1. orthorhombic Ru<sub>3</sub>Pd<sub>5</sub>Cr (Imm2, no. 44): AM05 (remark: doubtful: it includes the strain energy of another functional's geometry) energy of mixing from CrRu8 and CrPd8 in the I4/mmm structure 105.9 meV/atom